With ωB97M-V//ωB97X-D3(BJ), we obtain for gaseous WCl5(OiPr) (name: pentachloro(isopropoxo)tungsten) (remark: not checked against measurements; far from the other functionals) a vertical first electron affinity of 3.71 eV, an EA_ad of 3.99 eV and a vertical electron detachment energy of the anion of 4.17 eV.